First-principles data

amorphous SiO2 with 4.1 OH per nm², reaction O-[C3H9Si]* + Si2Cl6 → O-Si(SiCl3)Cl2* + [C3H9Si]Cl at a full inhibitor layer of (dimethylamino)trimethylsilane (bound by SiMe3(NMe2) + H* → SiC3H9* + C2H7N; 2.8 per nm²), less one molecule per cell,, 1.45 nm² cell, gas at 10 Pa by transition-state theory on rev-vdW-DF2//r2SCAN+rVV10 (remark: not checked against measurements; a higher saddle may lie on the way; one patch of a glass that a learned potential made; the slab has a lower form; with estimated vibrations) => log10(net TOF / s⁻¹) at 250 °C, without competing reactions -20.3, log10(net TOF / s⁻¹) at 400 °C, without competing reactions -16.1, log10(net TOF / s⁻¹) at 550 °C, without competing reactions -13.4
amorphous Si3N4 surface with 4.3 NH2 nm⁻² and 4.3 NH nm⁻², reaction Hacac → acac* + H* (by O-H scission, opening one of the surface's Si-N bonds; Hacac = acetylacetone (enol)), 1.16 nm² cell, gas at 10 Pa by transition-state theory on optB88-vdW//r2SCAN+rVV10 (remark: r2SCAN+rVV10 missed its lab check on sticking probabilities; its edge-sharing tetrahedra may be unusually reactive; one patch of a glass that a learned potential made; the product can fall back, so it assumes a further step that takes 1 s; the slab has a lower form; with estimated vibrations) => log10(net TOF / s⁻¹) at 150 °C, without competing reactions -5.5, log10(net TOF / s⁻¹) at 250 °C, without competing reactions -7.3, log10(net TOF / s⁻¹) at 350 °C, without competing reactions -8.5, log10(net TOF / s⁻¹) at 450 °C, without competing reactions -9.3
Ru(0001) (clean surface), reaction phenol → OPh* + H* (by O-H scission), 1.01 nm² cell, gas at 10 Pa by transition-state theory on optB88-vdW//r2SCAN+rVV10 (remark: r2SCAN+rVV10 missed its lab check on sticking probabilities) => log10(net TOF / s⁻¹) at 150 °C, without competing reactions 4.4, log10(net TOF / s⁻¹) at 250 °C, without competing reactions 4.4, log10(net TOF / s⁻¹) at 350 °C, without competing reactions 4.3, log10(net TOF / s⁻¹) at 450 °C, without competing reactions 4.3